Calculated properties

[DFT-r2SCAN] Cs2KInBr4 (#10), at p = 1.5 GPa: computed band gap = 3.14 eV